First-principles data

Cd2AsCl [R-3m]
functional: PBE+D3(BJ)
N(E) within ~0.2 eV of E_F: 0.207 states/eV per atom
mean magnitude of the group velocity on the Fermi surface: 5.598 10⁵ m/s

Fe3Pt2Mn3 [P-4m2]
functional: PBE
remark: not the ground state
formation enthalpy: -0.01 eV atom⁻¹

ordered Sn0.5Ge0.5 [P63/mmc]
functional: r2SCAN
formation enthalpy: 0.30 eV atom⁻¹

TlTi5Se8 [C2/m], at 3 GPa
functional: LDA
N(E) within ~0.4 eV of E_F: 0.620 states/eV per atom

Ag2AlGaSe4 [I-4]
functional: r2SCAN
elastic tensor component C13: 50.70 GPa
elastic tensor component C33: 67.68 GPa
elastic tensor component C44: 20.99 GPa

ordered Sn0.5Ge0.5O2 [P21/c], +0.5% isotropic strain within the (001) plane
functional: PBE
effective mass of electrons: 0.17 mₑ

GeSi11 [C2], [100], [010] shear strain component = +2.25%
functional: LDA
strain energy per atom: 2.371 meV atom⁻¹
shearing stress (τ): 1.687 GPa

Pb3Ge2Si [P3m1]
functional: LDA
lowest zone-center optical phonon frequency (negative if imaginary): 31.33 cm-1

Sc2TiAlO6 [P4/mmm]
functional: SevenNet-l3i5 (machine-learned potential)
atomic volume: 10.6 Å³/atom

Sr2TiVO6 [P4/mmm]
functional: HSEsol
net magnetic moment μ: 0.10 μB/atom

BaTaO3 [Pm-3m]
functional: PBE
compression modulus: 180 GPa

NaBiSn2O6 [P4mm]
functional: r2SCAN
formation enthalpy: -1.67 eV atom⁻¹